With r2SCAN, we obtain for Sr2MgOsO6 (space group I4/m, no. 87) a volumetric mass density of 6.61 g/cm^3, an energy relative to the most stable decomposition products of -64 meV/atom, an energy of cohesion of 5.52 eV/atom and an electronic DOS g(EF) of 0.34 per eV per atom.
Calculations on K3AgAu2Bi2 (space group C2/m) with r2SCAN+rVV10 yield a volumetric mass density of 5.68 g/cm^3, an energy relative to the most stable decomposition products of 69 meV/atom and an energy of cohesion of 2.65 eV/atom.